DFT results

The solute element Ge at the (111)-oriented free surface of Cu (Fm-3m) (substitutional Ge on an edge Cu site of the {100}-microfaceted (A) step of unreconstructed (557), terrace width 12.4 Å, Ge spacing 7.6 Å along the step) was studied in PBEsol, where its height above the unrelaxed step edge equals -0.01 Å, its offset from the unrelaxed step edge towards the lower terrace equals -0.10 Å and its shortest Ge-Cu distance equals 2.49 Å.

Atomic oxygen adsorbed on the (110) surface of RuAl (Pm-3m) (unreconstructed vicinal (5 4 -1) surface, steps along [1-11], 10.9 Å terraces, one O per 10.3 Å of step, O at the step bonded to 1 step-edge Al, 1 terrace Al and 1 step-edge Ru) was studied in PBEsol, where its height above the unrelaxed step edge equals 1.08 Å, its offset from the unrelaxed step edge towards the lower terrace equals -0.80 Å and its shortest O-Al distance equals 1.82 Å.